Calculated properties

compound; theory; result
Σ17(530) GB of Cu with S inserted in cavity 1; PET-MAD (a learned potential); "E_seg per defect -0.739 eV; excess volume 0.627 Å"
oxygen adsorbed on a single atomic layer of platinum over silver on gold (111); r2SCAN (our DFT code); "Ead of O at 1/4 ML coverage -1.78 eV; differential Ead of O (θ from 1/4 to 1/2 ML) -0.948 eV; incremental adsorption energy of O from 1/2 to 1 ML coverage 0.638 eV; O–surface stretching frequency at 1/4 ML 409 cm^-1"
oxygen on Ru(0001), after 3 L of O2 at 350 K; r2SCAN (VASP); "differential O adsorption energy at the final coverage -3.03 eV; mean adsorption energy of oxygen -3.01 eV"
Si₀.₅Ge₀.₅/amorphous Ti₀.₅₀(Si,Ge)0.50 interface (sample 2) with As in place of Si at site 1 of layer 4 (neighboring atoms: 1 Ge and 3 Si); a tunnelling model on r2SCAN (VASP, relaxed); log10(ρc [Ω·cm²]) -9.49
oxygen on Al(111) at +0.5% strain; the mean of r2SCAN and BEEF-vdW; "Ead of O at 1/4 ML coverage -4.47 eV; differential Ead of O (θ from 1/4 to 1/2 ML) -4.84 eV; incremental adsorption energy of O from 1/2 to 1 ML coverage -5.13 eV; change in work function at a coverage of 1/4 monolayer -0.05 eV; O–surface stretching frequency at 1/4 ML 377 cm^-1; energy of interchanging the first and second layers of the O-covered surface 0.00 eV atom⁻¹"
Al-for-Si substitution at plane 5, site 3 (4-fold coordinated by Si) in wide sample 3 of the a-Ti₀.₅₀Si₀.₅₀-on-Si contact; a tunnelling model on HSE06 (VASP, unrelaxed); log10(ρc [Ω·cm²]) -8.79
atomic oxygen on a +1% strained Cu(111) surface; HSE06 (our DFT code, free layers: 2, k points: 12, layers: 4); "Ead of O at 1/4 ML coverage -1.18 eV; differential Ead of O (θ from 1/4 to 1/2 ML) 0.191 eV; incremental adsorption energy of O from 1/2 to 1 ML coverage 1.69 eV"
O adlayer on a monolayer Pt film on Os(0001) under an imposed strain of +4%; the mean of r2SCAN and BEEF-vdW; "Ead of O at 1/4 ML coverage -0.802 eV; differential Ead of O (θ from 1/4 to 1/2 ML) -0.512 eV; incremental adsorption energy of O from 1/2 to 1 ML coverage 0.544 eV; change in work function at a coverage of 1/4 monolayer 0.52 eV; O–surface stretching frequency at 1/4 ML 414 cm^-1; energy of interchanging the first and second layers of the O-covered surface 0.16 eV atom⁻¹"
Ga for Ge in plane 1 (site 3, with 2 Ti, 1 Ge and 2 Si as neighbours) at a contact of amorphous Ti0.33(Si,Ge)0.67 on Si0.5Ge0.5, sample 3; a tunnelling model on r2SCAN (VASP, relaxed); log10(ρc [Ω·cm²]) -9.16
O hopping along Si¹⁺-O-Si³⁺ at a Si(001)/SiO2 interface, model B (across 31: Si-O-Si 167°) at +7.5% strain; PET-MAD (a learned potential); "E_final − E_initial for the jump 0.000 eV; activation energy for migration 2.03 eV"
O₂ on clean Rh(111); PET-MAD (a learned potential, free layers: 2, layers: 4); "energy barrier for O₂ dissociation 0.00 eV; E_ads(O₂, dissociative) -5.71 eV"
atomic oxygen on a +3% strained Re(0001) surface; the mean of r2SCAN and BEEF-vdW; "Ead of O at 1/4 ML coverage -3.76 eV; differential Ead of O (θ from 1/4 to 1/2 ML) -3.63 eV; change in work function at a coverage of 1/4 monolayer 0.09 eV; O–surface stretching frequency at 1/4 ML 518 cm^-1; energy of interchanging the first and second layers of the O-covered surface 0.00 eV atom⁻¹"
Se for Si in the film (site 4, with 5 Ti and 2 Si as neighbours) at a contact of amorphous Ti0.50Si0.50 on Si, sample 10; PET-MAD (a learned potential, unrelaxed); E_seg relative to the bulk -1.60 eV
Σ5(310) boundary in Mo with C segregated interstitially at both position 1 and position 3; PET-MAD (a learned potential); "E_seg per defect -1.22 eV; interfacial energy of the grain boundary -0.849 J/m^2; excess volume 0.715 Å"
oxygen adsorbed on +7%-strained Al(111) with a subsurface W layer; PET-MAD (a learned potential); "Ead of O at 1/4 ML coverage -5.32 eV; differential Ead of O (θ from 1/4 to 1/2 ML) -5.44 eV; incremental adsorption energy of O from 1/2 to 1 ML coverage -6.23 eV; O–surface stretching frequency at 1/4 ML 294 cm^-1"
reaction in which AlCl inserts into the bond between H₃Si and chlorine; ωB97M-V (PySCF, def2-TZVPD); "complex binding energy 13.42 kJ mol⁻¹; net energy change from reactants to products -119.28 kJ mol⁻¹"
atomic oxygen on a +1.5% strained Nb(110) surface; PET-MAD (a learned potential); "Ead of O at 1/4 ML coverage -5.88 eV; differential Ead of O (θ from 1/4 to 1/2 ML) -5.74 eV; incremental adsorption energy of O from 1/2 to 1 ML coverage -5.22 eV; O–surface stretching frequency at 1/4 ML 477 cm^-1"
oxygen on a monolayer of Pt on Ru(0001), after 1 L of O2 at 350 K; BEEF-vdW (VASP); "differential O adsorption energy at the final coverage -0.305 eV; mean adsorption energy of oxygen -0.247 eV"
a (10-15) grain boundary in Ru with S in hole 1; LDA (VASP, on a learned potential's structure); "E_seg per defect -2.03 eV; interfacial energy of the grain boundary 1.10 J/m^2"
oxygen adsorbed on +1%-strained Re(0001) with a subsurface Pt layer; r2SCAN (our DFT code); "Ead of O at 1/4 ML coverage -3.75 eV; differential Ead of O (θ from 1/4 to 1/2 ML) -3.72 eV; incremental adsorption energy of O from 1/2 to 1 ML coverage -3.34 eV; O–surface stretching frequency at 1/4 ML 516 cm^-1"
B hopping along Si⁰-C(for Si³⁺)-O at a rough Si(001)/SiO2 interface (entry 19: Si-Si 2.35 Å, Si-O-Si 140°); PET-MAD (a learned potential); "defect formation energy relative to the atom in c-Si 1.96 eV; activation energy for migration 0.117 eV"
B-doped a-Zr₀.₅₀Si₀.₅₀/Si contact (sample 3, dopant on Si site 1 in plane 4, with 4 Si neighbors); a tunnelling model on r2SCAN (VASP, relaxed); log10(ρc [Ω·cm²]) -9.35
Σ13(510) GB in W with C_i (site 1) + P_W (roomy site); r2SCAN (our DFT code, on a learned potential's structure); area-specific resistance (ASR) 1.003 fΩ m²
S_Ge defect at film site 7 of Ge/a-Ti₀.₅₀Ge₀.₅₀ interface sample 2 (coordination environment: 4 Ti, 1 Ge); PET-MAD (a learned potential, unrelaxed); E_seg relative to the bulk -2.83 eV